- a single Ir adatom at a B step (with a triangular microfacet), with Ru in every second site of its edge, of Ir(111): transition-state theory on RPBE with PBEsol's prefactor (remark: the same calculation in r2SCAN+rVV10 missed its lab check on barriers; the added element's arrangement is assumed; the prefactor is assumed, and may be tenfold off) exchange-mediated step-descent rate per path, 25 °C 210 s⁻¹, exchange-mediated step-descent rate per path, 100 °C 22000 s⁻¹, exchange-mediated step-descent rate per path, 250 °C 4.5e+06 s⁻¹, exchange-mediated step-descent rate per path, 400 °C 8.5e+07 s⁻¹
- a single Rh adatom at a B step (with a triangular microfacet), with Sn in every second site of its edge, of Rh(111): transition-state theory on r2SCAN+rVV10 with PBEsol's prefactor (remark: this method missed its lab check on barriers; the adatom is metastable, as it's lower once it enters or rearranges the surface; the slab's magnetism may be an artefact; the added element's arrangement is assumed; the prefactor is assumed, and may be tenfold off) exchange-mediated step-descent rate per path, 25 °C 6.3e+09 s⁻¹, exchange-mediated step-descent rate per path, 100 °C 2e+10 s⁻¹, exchange-mediated step-descent rate per path, 250 °C 7.7e+10 s⁻¹